Computed values

compound	space group	system	theory	remark	result
InGaZnO4 quenched into the amorphous state at 3 K ps⁻¹	-	In atom (with a share of the trapped electrons; neighbours O at 2.09, 2.15, 2.29 and 2.33 Å; nearest metal In at 2.67 Å; 3.69 Å from the defect) at interstitial H (charge -1; as a hydroxyl; nearest metals Ga at 2.4 Å, Zn at 2.4 Å, In at 2.5 Å, In at 2.8 Å and Ga at 3.3 Å)	r2SCAN meta-GGA	such values missed their lab check, which had only other elements; a learned potential made the glass; it may ionize in a larger cell; metals trap two of the electrons, and in HSE06 such forms are almost never as stable as charge +1; includes a lasting rearrangement of the glass	C_Q (e²qQ/h) of ¹¹⁵In 367 MHz; EFG asymmetry parameter η 0.74
ligand redistribution Al(C2H5)(CH3)2(g) + Zn(C2H5)2(g) → Al(C2H5)2(CH3)(g) + Zn(C2H5)(CH3)(g)	-	-	CCSD(T)//ωB97X-D3(BJ)	not checked against measurements	enthalpy change from reactants to products at 298 K -0.7 kJ mol⁻¹
a-In-Zn-O (cation ratio In:Zn = 1:3)	-	Zn atom (bonded to 4 O; 2.59 Å from the defect) at interstitial H (charge +1; as a hydroxyl; nearest metals Zn at 2.4 Å, Zn at 2.4 Å, Zn at 2.6 Å, Zn at 2.6 Å and In at 2.6 Å)	HSE06 on r2SCAN geometries	such values missed their lab check; a learned potential made the glass	⁶⁷Zn NMR quadrupolar coupling parameter C_Q -25.0 MHz
bare Au(111) following oxygen adsorption, 27.5 × 10¹⁴ cm⁻² O added	-	reaction H2O(g) → O(surface) + H2(g), surface unit cell of 0.87 nm²	rev-vdW-DF2//r2SCAN+rVV10	r2SCAN+rVV10 missed its lab check; a rebuilt layer, which a real surface needn't reach	mean energy change of the reaction on going from zero to this coverage 2.29 eV
2H-aluminium nitride	-	Ni at the Al position (Ni(Al)), charge 0, spin 3/2, about C3v symmetry, nucleus: Al with 4 N at 1.88 to 1.90 Å, 3.08 Å from the atom with the most spin, mean of 3 alike	DD-PBE0 on HSE06 geometries	-	²⁷Al quadrupolar coupling constant 2.13 MHz; spin-up minus spin-down electron count in the atom's Voronoi cell 0.006 electrons
thermal ALD of ZrSi2 on Si-terminated ZrSi2(021) (axes c < a < b) from ZrI4, then Si2H6	-	doses: 10 Pa for 2 s then 100 Pa for 10 s, with 5 s purges	a mean-field microkinetic model on r2SCAN+rVV10//rev-vdW-DF2 (worse than guessing on published processes)	this model missed its lab check; some by-products' volatility is assumed; no growth of ZrSi2; that may be false, as this functional puts deposition too far uphill	net growth per cycle of silicon at a deposition temperature of 400 °C 0.17 atoms/nm²; net growth per cycle of zirconium at a deposition temperature of 400 °C 0.085 atoms/nm²
SiCl4 adsorbed at 4.0 PF3 nm⁻² precoverage on the Si-terminated tetragonal MoSi2(112) surface	-	1.24 nm² surface supercell	rev-vdW-DF2	this method missed its lab check on clean surfaces; the surface itself rearranges; the layer rearranges into a lower form than its reference; an adsorbed state may be short-lived; the layer has a lower arrangement that the search missed; the search may have missed a lower arrangement of the layer	energy of adsorption (negative = exothermic) -0.33 eV; adsorption energy difference from the bare surface (positive if weaker) 0.08 eV
amorphous SiO2 with 4.1 F per nm²	-	ligand transfer F* + BBr3 → Br* + BFBr2, which hands Br to a top Si atom (originally bonded to 3 O and 1 F), 1.45 nm² cell	transition-state theory on r2SCAN+rVV10	this method missed its lab check on barriers; one patch of a glass that a learned potential made; the surface is metastable, as it has a lower form	log10(rate/s⁻¹) per free site, from the gas at 1 Torr and 150 °C -13.0; log10(rate/s⁻¹) per free site, from the gas at 1 Torr and 250 °C -10.5; log10(rate/s⁻¹) per free site, from the gas at 1 Torr and 350 °C -8.7; log10 k (k in s⁻¹) at 150 °C, starting from the adsorbed state -6.8; log10 k (k in s⁻¹) at 250 °C, starting from the adsorbed state -3.3; log10 k (k in s⁻¹) at 350 °C, starting from the adsorbed state -0.8
amorphous In2O3	-	O atom (bonded to 3 In at 2.00 to 2.11 Å), melt-quench model no. 7, without defects	HSE06 on r2SCAN geometries	such values missed their lab check; a learned potential made the glass	C_Q(¹⁷O) 5.49 MHz
the reaction cyclo[CCHCHCHCH]* → cyclo[CCCHCHCH]* + H* on Mo/N-terminated β-Mo2N(001)	-	-	harmonic transition-state theory on RPBE//rev-vdW-DF2	-	log10 k_f(200 °C) in s⁻¹ 8.3; log10 k_f(300 °C) in s⁻¹ 9.2; log10 k_f(400 °C) in s⁻¹ 9.8; log10 of the reverse rate coefficient in s⁻¹ per surface site at 300 °C, for unit coverages of the reacting species 7.4
solid Ca(C9H23N3)(C2H12B2N)2 (C9H23N3 has SMILES CN(C)CCN(C)CCN(C)C, C2H12B2N has SMILES [BH3-][N+]([BH3-])(C)C)	-	molecular solid, P21/c, 4 f.u. per primitive cell, assumed isostructural with the barium analogue	PBE0-D4//rev-vdW-DF2	the same calculation in rev-vdW-DF2 missed its lab check on differences between like compounds	E_sub (no ZPE or thermal corrections) 130.1 kJ mol⁻¹; sublimation enthalpy at 298 K, estimated as the static lattice energy magnitude minus 2RT 125.1 kJ mol⁻¹; change in D4 dispersion energy on sublimation (static, gas minus crystal) 127.5 kJ mol⁻¹
a-In-Zn-O (cation ratio In:Zn = 5:1)	-	Zn atom (bonded to 4 O; 3.38 Å from the defect) at interstitial H (charge -1; as H on metal; nearest metals In at 1.7 Å, In at 1.8 Å, In at 2.7 Å, Zn at 3.4 Å and Zn at 3.6 Å)	LAK on r2SCAN geometries	such values missed their lab check; a learned potential made the glass; usually not the lowest form at this charge	⁶⁷Zn NMR quadrupolar coupling parameter C_Q 18.2 MHz
β-phase ZrF4(-111)	-	reaction ZrH4* → Zr vacancy + ZrH4(g) at a top Zr atom (originally bonded to 6 F), surface unit cell of 1.80 nm²	HSE06-D3(BJ)//r2SCAN+rVV10	not checked against measurements	desorption energy (E_des) of the etch product 4.46 eV
single Cl atom adsorbed on monolayer 1T-HfS2	-	-	rev-vdW-DF2	the same calculation in r2SCAN+rVV10 missed its lab check on barriers	E_d (hopping, easiest direction) 0.324 eV
molybdenum (100) (clean starting surface, added nitrogen coverage 2.5 nm⁻²)	-	recoil ejection of N from the surface, outward normal impulse on an outermost nitrogen atom bound to the surface via 5 molybdenum neighbors, 0.79 nm² simulation cell at 0 K	RPBE on r2SCAN geometries	the same calculation in r2SCAN missed its lab check on differences between elements' cohesive energies	vertical dissociation energy for removing a neutral nitrogen atom at fixed geometry 7.29 eV
initially bare W(110), after adding 7.1 Cl per nm²	-	one impact of a neutral 25 eV Ar atom, incident along the normal, aimed at a point 0.1 Å from the highest atom, which is Cl, on a line that passes 0.08 Å from Cl 1.9 Å above the top and 1.30 Å from W 0.1 Å below the top, slab at 0 K	r2SCAN molecular dynamics	one trajectory, not a mean	max. Ar depth relative to the highest host atom (positive below, negative above) -3.00 Å; distance of closest approach between the projectile and any Cl atom 1.61 Å; maximum E_recoil over all W atoms of the slab 6.03 eV; maximum E_recoil over all Cl atoms of the slab 13.82 eV
SiH3-H + H2O2 + F⁻ reaction in water oxidizing the Si-H bond	-	stepwise oxidation mechanism, with 3 additional explicit waters, etchant as a preformed complex at 1 M	ωB97M-V/SMD//B3LYP-D4	this method missed its lab check; the change with temperature is unreliable	overall free-energy barrier ΔG‡ (80 °C, largest climb from the reactants or any earlier minimum) 131.2 kJ mol⁻¹; log10 of the per-bond transition state theory rate in s⁻¹ at 80 °C with 1 M preformed etchant complex -6.5
a-HfO2 with F coverage of 6.7 nm⁻²	-	F atom (bonded to Mo, and to Hf of the surface; one of 3 alike) of intact adsorbed MoF6, areal coverage of 0.84 per square nanometer	r2SCAN+rVV10	one small patch, and a learned potential made the glass; the surface is metastable, as it has a lower form; a bond of the surface opens	F–Mo bond length 2.05 Å; bond length between adsorbate F and surface Hf 2.20 Å; height h above the top non-H atom of the adsorbate-free slab -1.7 Å
Zn diffusion along the coincidence interface of Cu(111) with Ta-terminated WC-type TaN(0001)	-	matched at 4:3 surface cells, rotated by 30°, TaN strained by -0.6% and -0.6%	r2SCAN meta-GGA	this method missed its lab check; an idealized interface	energy difference between substitutional Zn and the most stable state of Zn there 0.00 eV; energy of the Zn_Cu–v_Cu pair above the most favourable Zn configuration there 0.59 eV
bare Ir(111) surface	-	ordered monolayer of the thiol C11H22S (R-SH → RS* + ½ H2, R = undec-10-enyl), molecules packed at 3.93 per nm², 1 to a cell	optB88-vdW on rev-vdW-DF2 geometries	not checked against measurements; noisy by about 0.05 eV	WF of the uncoated surface 5.76 eV
TaN	P-62m	Si migration by the vacancy mechanism, on Ta's site, paired with a vacancy of Ta	r2SCAN meta-GGA	-	Bader charge on Si in the most stable configuration 1.98 e; magnetic moment of Si in the lowest-energy state 0 Bohr magnetons; ΔV_rel (ground state) -6.4 Å³; minimum Si-N distance in the ground state 1.79 Å
the reaction SiI2N(CH3)2* → SiIN(CH3)2* + I* on Si/Ti-terminated Ti5Si3(0001)	-	-	harmonic transition-state theory on r2SCAN+rVV10//rev-vdW-DF2	the same calculation in rev-vdW-DF2 missed its lab check on barriers; run without spin, with rev-vdW-DF2's change with spin added; the program warned about an electronic state	log10 k_f(200 °C) in s⁻¹ 3.9; log10 k_f(300 °C) in s⁻¹ 5.4; log10 k_f(400 °C) in s⁻¹ 6.5; log10 of the reverse rate coefficient in s⁻¹ per surface site at 300 °C, for unit coverages of the reacting species -6.5
*N2H4 → *NH2NH + *H on CH2CHCHCH2*-precovered Ru(0001), 2.0 CH2CHCHCH2* nm⁻²	-	1.02 nm² surface supercell	harmonic transition-state theory on rev-vdW-DF2	this method missed its lab check on clean surfaces' barriers; any barrier to entering the layer is left out	common logarithm of the reaction probability per surface collision from the gas phase at 300 °C, layer blocking not included 0.0
alpha-aluminum(III) oxide	-	F at the O position neighboring Zr at the Al position (F(O)–Zr(Al)), charge -1, spin 1/2, about C1 symmetry, nucleus: F with 1 Al at 1.73 Å and 1 Zr at 2.11 Å, part of the defect, 2.11 Å from the atom with the most spin	r2SCAN on HSE06 geometries	-	spin-up minus spin-down electron count in the atom's Voronoi cell 0.066 electrons
Rh(111) clean surface	-	reaction NMe2* → NMe* + CH3* (ligand's decomposition on a metal; following HNMe2 → NMe2* + H), surface cell area 0.99 nm²	RPBE//r2SCAN+rVV10	not checked against measurements; its electronic state is in doubt; r2SCAN+rVV10's magnetism here may be an artefact	activation barrier 1.57 eV; activation energy of the reverse reaction 1.70 eV
clean InP(001)-2×4 with mixed dimers	-	reaction H2Se(g) → SeH* + H* (dissociative adsorption; SeH goes to the In atom and H to the P atom) at the two atoms of one dimer (bare In and bare P), 2.77 nm² cell	r2SCAN+rVV10	its k-points omit Γ, so the gap may be too wide	calculated energy gap of the unreacted thin slab including surface states 1.37 eV; calculated thin-slab band gap including surface states at the transition state 1.38 eV; calculated thin-slab band gap including surface states with the products adsorbed 1.34 eV
Hf at the Σ13 (320)[001] symmetric tilt grain boundary in fcc Cu	-	one solute atom per 0.69 nm²	RPBE	the same calculation in r2SCAN missed its lab check	min E_seg vs. substitutional solute in bulk Cu (E_seg < 0: segregation favored) -0.94 eV
an N vacancy near the interface of Si3N4 on Si(111)	-	1.2 Å into the amorphous Si3N4 from interface 1, at a site bonded to 3 Si	r2SCAN meta-GGA	one site in one model; the defect moves or rebonds away from this site; the same calculation in HSE06 missed its lab check	effective correlation energy U_eff at charge state 0 -1.36 eV
C2H5 adlayer on Al-terminated D0₂₃ ZrAl3(110)	-	1.47 nm² surface supercell	RPBE//rev-vdW-DF2	not checked against measurements	mean formation energy per adsorbate at 0.7 per nm², against CH4(g) and H2(g) 1.47 eV; mean formation energy per adsorbate at 2.0 per nm², against CH4(g) and H2(g) 1.43 eV; mean formation energy per adsorbate at 4.1 per nm², against CH4(g) and H2(g) 1.54 eV; mean formation energy per adsorbate at 4.8 per nm², against CH4(g) and H2(g) 1.62 eV; mean formation energy per adsorbate at 5.4 per nm², against CH4(g) and H2(g) 1.76 eV; mean formation energy per adsorbate at 6.1 per nm², against CH4(g) and H2(g) 1.89 eV
beta-trisilicon tetranitride	-	Tc at the Si position (Tc(Si)), spin-1/2 center with charge +2, near-Cs symmetry	PBEsol on HSE06 geometries	-	total spin population on the N atoms 0.33 electrons; total spin population on the Si atoms 0.07 electrons; total spin population on the Tc atoms 0.60 electrons
dimerized diamond(100)-(2×1) surface with a full monolayer of H, one per dimer atom	-	etch step (*C)2(*CH)CH + I(g) → (*C)2(*CH)C• + HI(g) (I• taking H), surface unit cell of 1.01 nm²	HSE06-D3(BJ)//r2SCAN+rVV10 with a ωB97M-V cluster correction	r2SCAN+rVV10 missed its lab check on barriers; no saddle was found; semilocal DFT tends to lower or remove radicals' barriers; the gas has taken charge in one state, which semilocal DFT tends to put too low	forward activation barrier starting from the adsorbed reactant 1.85 eV
zinc-blende gallium monoarsenide	-	Te at the As position neighboring a Ga vacancy defect (Te(As)–Vac(Ga)), charge -1, spin 1/2, about Cs symmetry, nucleus: Te with 3 Ga at 2.63 to 2.65 Å, part of the defect, 3.71 Å from the atom with the most spin	DD-PBE0 on HSE06 geometries	sensitive to the k-mesh; rough, as it's sensitive to the k-mesh; the isotropic part lacks core polarization	A_iso(¹²⁵Te) 11.5 MHz; anisotropic ¹²⁵Te hyperfine constant b (A∥ = a + 2b) -9.89 MHz